Computed values

Q: What does r²SCAN+rVV10 give for the R-3m PdCoO2(0001)/Fm-3m Pd(111) interface, fit 2?
A: The interfacial work of separation is 4.44 J/m², the shortest nearest-neighbour distance across the interface is 2.74 angstrom and the junction contact potential is -0.634 eV.

Task: estimate the r²SCAN+rVV10 result for the P4/nmm ZrS(001)/Cmcm YBO3(100) interface (remark: this method failed a lab check: work of separation).
Answer: interfacial work of separation 0.765 J/m²

Q: What does r²SCAN+rVV10 give for the Cmcm VB(010)/Im-3m W(110) interface?
A: The interfacial work of separation is 6.47 J/m², the shortest nearest-neighbour distance across the interface is 2.08 angstrom and the junction contact potential is 0.409 eV.

Task: estimate the r²SCAN+rVV10 result for the P63/mmc NiAs(10-10)/Fm-3m TaN(100) interface.
Answer: interfacial work of separation 1.54 J/m², shortest nearest-neighbour distance across the interface 2.55 angstrom and junction contact potential 1.87 eV

Task: estimate the r²SCAN+rVV10 result for the P4/mmm MnIr(101)/Pm-3m TmTl(111) interface.
Answer: interfacial work of separation 3.10 J/m², shortest nearest-neighbour distance across the interface 2.78 angstrom and junction contact potential 0.858 eV

Task: estimate the r²SCAN+rVV10 result for the Fm-3m NbN(100)/I-43d Th3P4(100) interface (remark: this method failed a lab check: work of separation).
Answer: interfacial work of separation 1.30 J/m²

Task: estimate the r²SCAN+rVV10 result for the Pmn21 Cu2CdSiS4(010)/P63mc ZnS(10-10) [4H polytype] interface.
Answer: interfacial work of separation 0.551 J/m², shortest nearest-neighbour distance across the interface 2.29 angstrom and dipole potential step across the interface -0.314 eV

Task: estimate the r²SCAN+rVV10 result for the R-3c IrF3(10-14)/F-43m ZnSe(110) interface.
Answer: interfacial work of separation 1.87 J/m², shortest nearest-neighbour distance across the interface 1.93 angstrom and dipole potential step across the interface 2.27 eV